Calculated properties

* HgZnSe2 (Cm), Pm order with 50% unlike pairs: SCAN0 (remark: doubtful: it includes the strain energy of another functional's geometry) E − E(R3m ordering) 0.183 meV per atom
* BeZn3TeS3 (R3m), Cm order with 50% unlike pairs: LDA+U E − E(R3m ordering) 0.000 meV per atom
* SrLaAsSe (#11): SOGGA11 (remark: doubtful: it includes the strain energy of another functional's geometry) E − E(R3m ordering) -1.335 meV per atom